DFT results

Formula; Symmetry; Case; Method; Result
tetragonal U2Pt2Sn; P4/mbm; +1.5% shear strain between [100] and [001]; DFT (PBEsol); "mean distance to the nearest neighbour 2.833 Å; shortest distance from U to its first shell of neighbours 2.795 Å; longest distance from U to its first shell of neighbours 2.977 Å"
Bi5P; -; sheet; DFT (PBEsol); "mean distance to the nearest neighbour 2.826 Å; height between the outermost atoms 3.447 Å; lattice constant a 4.343 Å; lattice constant b 14.32 Å; mean distance from the Bi site to its 3 nearest neighbours 2.962 Å"
La2Ni3Pd4; Fmmm; on the lattice of La2Pt3Pd4; r2SCAN meta-GGA; "mean distance to the nearest neighbour 2.739 Å; mean distance from the Ni site to its 8 nearest neighbours 2.674 Å"
tetragonal Rb2CdGeSe4; I-4; on the lattice of K2CdGeSe4; HSE06 hybrid DFT; "mean distance to the nearest neighbour 2.646 Å; mean distance from the Rb site to its first shell of neighbours 3.536 Å"